First-principles data

GaAs (gallium(III) arsenide) [F-43m, #216], Ni_Ga at the As core of the vacancy-type Frank partial, Burgers vector 1/3⟨111⟩, line along ⟨110⟩, fault plane (111), lowest core structure found, one defect per 16.0 Å of line
functional: r2SCAN meta-GGA
distance from Ni to its nearest atom (in the bulk, charge -1): 2.35 Å
Löwdin charge of Ni (in the bulk, charge -1): 0.81 e
Hirshfeld moment of Ni (in the bulk, charge -1): 1.25 μB